Simulation summary

| Formula | Space group | Functional | Remark | Magnetic moment [μB/atom] |
|---|---|---|---|---|
| HfRuIrIn | F-43m | PBEsol | - | 0.00 |
| Y3ScO6 | Ia-3 | HSE06 | - | 0.00 |
| CeC | Fm-3m | r2SCAN | - | 0.00 |
| Y3As2O | P4/nmm | r2SCAN | - | 0.00 |
| KNbO2 | R-3m | r2SCAN | - | 0.00 |
| Li2SiO3 | Cmc2_1 | r2SCAN | - | 0.00 |
| InAlBi2 | I-42d | r2SCAN+rVV10 | - | 0.00 |
| Ti6Pd16Si7 | Fm-3m | r2SCAN | - | 0.00 |
| Zr7N8 | Fm-3m | PBEsol | - | 0.00 |
| ScHf3Ti5 | P-62m | r2SCAN | - | 0.04 |
| Ba5Hf4TaN10 | P4/n | r2SCAN | - | 0.00 |
| BaSrZnTeO6 | F-43m | r2SCAN+rVV10 | - | 0.00 |
| δ-WO3 | - | r2SCAN+rVV10 | - | 0.00 |
| AcThO2N | P-3m1 | r2SCAN+rVV10 | - | 0.00 |
| ordered PdIn0.25Ga0.75 | R3 | r2SCAN | - | 0.00 |
| Pt2SbTe3 | P-3m1 | LDA | - | 0.00 |
| Sr24MoSi7O7N | P1 | r2SCAN+rVV10 | - | 0.00 |
| YAlSe2 | R-3m | r2SCAN+rVV10 | - | 0.00 |
| Ni6Co2O9 | P-31m | HSE06 | - | 0.00 |
| CsLa2RuTe2 | P-3m1 | r2SCAN | the magnetic order is undecided | 0.17 |
| Nb2O5 | Pba2 | r2SCAN | - | 0.00 |
| Lu4Sn3O12 | P-1 | HSE06 | - | 0.00 |
| Ca4Pt | I4/mmm | r2SCAN | - | 0.00 |
| ordered In0.5Al0.5P | I-42d | r2SCAN | - | 0.00 |